Computed values

| Crystal | Symmetry | Case | Functional | Remark | Result |
|---|---|---|---|---|---|
| alpha-gallium nitride | - | pair made of Fe substituting for Ga and a Ga vacancy, net spin moment: 3 μB for charge +1, 2 μB for charge 0 | DFT-r2SCAN | the spin is unsure; may be a broken-symmetry spin state; this method missed its lab check | (1+/0) defect level above the top of the valence band 0.17 eV; (1+/0) defect level below the bottom of the conduction band 2.19 eV |
| rhombohedral yttrium oxyfluoride | R3̄m | Ni substituting for Y | G0W0@r2SCAN + r2SCAN relaxation energies | less sure for a partly filled d or f shell; an unsure finite-size correction; the carriers may be the host's own; a charge may not be stable; the host's gap may be too narrow; not converged with the cell's size; not checked against measurements | (2-/3-) defect level above the top of the valence band 7.01 eV |
| vacancy of In beside an adatom of H in free-standing monolayer InSe | - | - | r2SCAN+rVV10 | a lower state was found; such values missed their lab check | (2+/0) defect level above the top of the valence band -0.07 eV; (2+/0) defect level below the bottom of the conduction band 2.14 eV; defect level ε(+2/0) with respect to the vacuum level -6.34 eV |
| Ga3AlP4 | P-43m | interstitial Mo, an ordered alloy | G0W0@r2SCAN + r2SCAN relaxation energies | a lower state may be missing; less sure for a partly filled d or f shell; not converged with the cell's size; not checked against measurements | (1+/0) defect level above the top of the valence band 1.12 eV |
| bixbyite indium oxide | Ia3̄ | pair made of N substituting for O and W substituting for In, ground-state configuration in each charge state | DFT-HSE06 | the pair may not be bound; not checked against measurements | (4+/2+) defect level above the top of the valence band 0.55 eV |
| vacancy of Pt beside an adatom of H in free-standing monolayer 1T-PtSe2 | - | - | dielectric-dependent range-separated hybrid r2SCAN | depends on the cell's size; the same atoms are lower as another defect; such values missed their lab check | (0/1-) defect level above the top of the valence band 1.74 eV; (0/1-) defect level below the bottom of the conduction band 0.74 eV; defect level ε(0/-1) with respect to the vacuum level -4.71 eV |
| cubic Y2O3 | Ia-3 | N on O's site, net spin 0 μB at charge +1 and 1 μB at charge 0 | DD-r2SCAN | one charge is never the lowest (negative U); the spin is unsure | (1+/0) defect level above the top of the valence band 1.87 eV; (1+/0) defect level below the bottom of the conduction band 4.94 eV |
| GaAl3P4 | P-43m | Ru on Ga's site, an ordered alloy | G0W0@r2SCAN + r2SCAN relaxation energies | less sure for a partly filled d or f shell; not converged with the cell's size; not checked against measurements | (1+/0) defect level above the top of the valence band 1.23 eV |